Compound, Symmetry, System, Functional, Remark, Result
PtTi2 (1 0 0) surface, I4/mmm, slab thickness = 9.4 Å, DFT-HSE06, -, calculated band gap 0.0 eV
Rh2Sr2GeSi, P4mm, -, DFT-PBEsol, -, density of states N(E) averaged over approximately EF ± 0.4 eV 0.523 states/eV per atom
NaCuC2, P4/mmm, "(110) surface, 10.5 Å film", HISS, -, ionization energy 6.4 eV
Co4Zn, I4/m, -, DFT-PBEsol, -, volume per atom 11 Å3/atom
SnGe2Si4, Imm2, "Va_Sn^0 center (next to 4 Si), 28-atom cell, chemical potentials of the pure elements", DFT-HSE06, doubtful: it includes the strain energy of another functional's geometry, E_f 2.4 eV
G-phase Al12Mn, -, "Pb_Mn center, 1 out of 4", DFT-PBEsol, -, density of states N(E) averaged over approximately EF ± 0.4 eV 0.382 states/eV per atom
Ni3Rh2, -, "(001)-oriented slab, approximately 13 Å thick, {110} in cubic notation", DFT-r2SCAN, doubtful, E_vac − EF 4.6 eV
Zr3CuAl3Ge2, P-62m, "neutral Ge vacancy, 27-atom cell", HISS, -, density of states N(E) averaged over approximately EF ± 0.4 eV 0.382 states/eV per atom
CuBa2Ge3, Fmmm, "Va_Ba^0 center (next to 2 Cu and 10 Ge), 24-atom cell, chemical potentials of the pure elements", PET-MAD-S 1.6 (machine-learned potential), -, E_f 3.3 eV
GaSc3O, P63/mmc, -, DFT-HSE06, doubtful: it includes the strain energy of another functional's geometry, ΔEf -1.5 eV per atom
Pd6AgSb, P4/mmm, -, DFT-r2SCAN, -, density of states N(E) averaged over approximately EF ± 0.4 eV 0.727 states/eV per atom
rhombohedral EuOF (0001) surface, -, slab thickness = 6.4 Å, DFT-r2SCAN, -, net magnetic moment μ 2.0 μB per atom
orthorhombic TaLaO4, -, "Ir_Ta center, 1 out of 4", r2SCANh, -, calculated largest gap near EF 1.593 eV; calculated E_LUMO − E_HOMO 1.593 eV; total spin moment ms of the cell 2 μ_B; maximum local spin moment 0.941 μ_B
Ge3Si3N8, Cc, -, r2SCAN+D3(BJ), doubtful: it includes the strain energy of another functional's geometry, ΔEf -0.8 eV per atom
Al4Ag, I4/m, "Pb_Al center (site 1 of 2), 1 out of 32", DFT-PBEsol, -, lattice constant a 6.407 Å; cell length c 4.082 Å; average distance from the impurity site to the 12 nearest atoms 3.002 Å; relative change in volume per atom 2.326 %
CaYAuGe, F-43m, -, r2SCAN+SOC, -, density of states N(E) averaged over approximately EF ± 0.2 eV 0.266 states/eV per atom; ⟨vF⟩ 4.494 10⁵ m/s
AlGaCa2, Cmcm, -, HISS, -, density of states N(E) averaged over approximately EF ± 0.4 eV 0.433 states/eV per atom
Mo3W2Ta, P4/mmm, "Va_W^0 center, 24-atom cell, chemical potentials of the pure elements", r2SCAN+D3(BJ)-ATM, doubtful, E_f 4.3 eV
Ta3Sr3BaNaO12, R-3m, -, DFT-HSE06, doubtful: the cell and its end members may not have kept one structure, ΔE_mix vs. Im-3m NaBa4Ta3O12 and Im-3m NaSr4Ta3O12 1.451 meV atom⁻¹
L12 Al3Ti, Pm-3m, -, OFR2, -, volume per atom 15 Å3/atom
Mg5CdO6, Cm, -, DFT-r2SCAN, doubtful, orientationally averaged effective hole mass (harmonic average) 2.453 m_0
Cd4SnS4Se, R3m, "(11-20) surface, 3.9 Å film", DFT-r2SCAN, -, average nearest-neighbour interatomic distance 2.531 Å; film thickness t from the outermost nuclear positions 2.982 Å; separation of the closest pair of atoms 2.396 Å
Ge2Si3C3, Amm2, "Va_C^0 center (site 1 of 2), 32-atom cell, chemical potentials of the pure elements", DFT-PBEsol, -, E_f -1.6 eV
Ta2FeO6 (0 1 0) surface, C2/m, slab thickness = 3.8 Å, PBEsol+DMFT, -, maximum long-time d-shell magnetic moment in the paramagnetic phase 3.841 μ_B; largest instantaneous d-shell magnetic moment 3.866 μ_B